Simulation summary

crystal, system, functional, r(O···C) of the scissile bond in the transition structure [Å], "absolute value of the transition-state imaginary frequency, frozen slab [cm⁻¹]", net adsorbate charge at the transition state from Bader analysis [e], E_ZPE(TS) − E_ZPE(IS) [eV]
the reaction CFO* → CF* + O* on Pt(111), -, rev-vdW-DF2, 1.88, 502, -0.65, -0.07
elementary step HCOOH* → CHOH* + O* on C6H6-covered Mo(321) with 1.2 preadsorbed C6H6 per nm², 1.67 nm² cell, rev-vdW-DF2, 1.79, 501, -1.28, -0.07